DFT results

When SrRh₂As₂ (I4/mmm, No. 139) is calculated with DFT-r2SCAN, the Sr 4d contribution to N(E_F) in states per eV per Sr atom is 0.44, the Rh 4d contribution to N(E_F) in states per eV per Rh atom is 0.81, the As 4s contribution to N(E_F) in states per eV per As atom is 0.032 and the As 4p contribution to N(E_F) in states per eV per As atom is 0.40. We ran DFT-r2SCAN on Y₄HfCo₅ (P4/mmm, No. 123) and found that its Y 4d contribution to N(E_F) in states per eV per Y atom is 0.37, its Hf 5d contribution to N(E_F) in states per eV per Hf atom is 0.36 and its Co 3d contribution to N(E_F) in states per eV per Co atom is 0.21. We ran DFT-r2SCAN on La₆PtZn₅ (Cmmm, No. 65) and found that its La 5d contribution to N(E_F) in states per eV per La atom is 1.08, its La 4f contribution to N(E_F) in states per eV per La atom is 0.12, its Pt 5d contribution to N(E_F) in states per eV per Pt atom is 0.14 and its Zn 3d contribution to N(E_F) in states per eV per Zn atom is 0.015. We ran r2SCAN+rVV10 on La6As2PTe3 (C2/m) and found that its Te 5p contribution to N(E_F) in states per eV per Te atom is 0.071. We ran DFT-r2SCAN on Cu₂Ag₃Au₈ (P2/m, No. 10) and found that its Cu 3d contribution to N(E_F) in states per eV per Cu atom is 0.10, its Ag 4d contribution to N(E_F) in states per eV per Ag atom is 0.045 and its Au 5d contribution to N(E_F) in states per eV per Au atom is 0.070. We ran DFT-r2SCAN on Y₂Sc₂C (P3̄m1, No. 164) and found that its Y 4d contribution to N(E_F) in states per eV per Y atom is 0.73, its Sc 3d contribution to N(E_F) in states per eV per Sc atom is 0.39 and its C 2p contribution to N(E_F) in states per eV per C atom is 0.090. We ran DFT-r2SCAN on Mg₂Rh₅B₃ (P4/mbm, No. 127) and found that its Rh 4d contribution to N(E_F) in states per eV per Rh atom is 0.32 and its B 2p contribution to N(E_F) in states per eV per B atom is 0.18. When Ta₃Ru₂Pt (Cmmm, No. 65) is calculated with DFT-r2SCAN, the Ta 5d contribution to N(E_F) in states per eV per Ta atom is 0.93, the Ru 4d contribution to N(E_F) in states per eV per Ru atom is 0.60 and the Pt 5d contribution to N(E_F) in states per eV per Pt atom is 0.30.